Computed values

We ran HSE06 on orthorhombic K2Se5 (P212121, orthorhombic) and found that its calculated direct gap E_g^dir is 1.63 eV.
We ran G0W0@r2SCAN on chalcopyrite CdGeP2 (I-42d, tetragonal) and found that its p-type Fermi surface complexity factor N_v*K* from G0W0 is 1.0, its G0W0 hole effective mass along the lightest direction is 0.22 mₑ, its maximum directional hole effective mass (G₀W₀) is 0.45 mₑ, its assured G₀W₀ valence-band complexity factor is 1.0 and its assured hole density-of-states effective mass (G0W0) is 0.33 mₑ.
When orthorhombic CrTaO4 (Cmmm, orthorhombic) is calculated with r2SCAN+U, the ΔH_f is -2.85 eV atom⁻¹.
When tetragonal Y4Al2O (I4/mmm, tetragonal) is calculated with r²SCAN, the total magnetic moment per atom is 0.00 μB per atom.
When Sr2LaCu3O6 (Cmcm) (double counting: fixed, bands: r2scan, kelvin: 600) is calculated with r2SCAN+DMFT at 600 K with a fixed double counting (remark: with mostly assumed scattering), the κ_e(600 K) from paramagnetic DMFT is 4.3 W/mK.
When Ca4TlPb3 (Im-3m) is calculated with r²SCAN, the ratio of the two largest principal plasma energies (smaller/larger) is 1, the total solar absorptance of a smooth, flat surface is 25 %, the light transmittance τ_v of a layer of thickness 10 nm under daylight illumination is 56 %, the plasmonic quality factor −ε_1/ε_2 at 800 nm is 2.55, the reflectance at 800 nm is 86 % and the polarised reflectance contrast ΔR at 800 nm is 0 points.
When Mn2Co4AlSi (R-3m) is calculated with r²SCAN, the incompressibility is 219 GPa.
When triclinic Ca5Bi3Ti3Ta5O28 (P1, triclinic) is calculated with HSE06, the calculated direct gap E_g^dir is 3.39 eV and the calculated band gap in the presence of spin-orbit coupling is 3.14 eV.
We ran r²SCAN on trigonal BaCd2P2 (P-3m1, trigonal) and found that its conduction-band density of states effective mass is 0.37 mₑ, its hole density-of-states effective mass is 0.83 mₑ, its minimum energy separation to the next conduction band for states near the CBM is 0.03 eV, its lightest principal electron mass is 0.13 mₑ, its m*_e along the heaviest axis is 3.97 mₑ and its energy separation between the CBM and the opposite-spin conduction band edge is 0.00 eV.
Measurements on CdV2O4 (Fd-3m) find a density of 5500 kg/m³. We ran r2SCAN+U on tetragonal CdV2O4 (I41/a, tetragonal) and found that its mass density is 5.59 g/cm3 and its formation energy ΔE_cp relative to the most competing phases is -22 meV atom⁻¹.
We ran r²SCAN on hexagonal BiTa3Se6 (P63/mcm, hexagonal) (temperature: 300) and found that its c-axis phonon thermal conductivity κ_ph at T = 300 K (Boltzmann transport equation, r²SCAN meta-GGA) is 1.56 W/mK.
When Y2ZrN3 (C2/m) is calculated with r²SCAN, the transparency bandwidth above the lowest plasmon energy is 0.71 eV, the width of the energy window where the principal components of Re ε differ in sign is 0.00 eV, the chroma is 52, the L* value is 34, the CIELAB a* is 46 and the CIELAB b* is -24.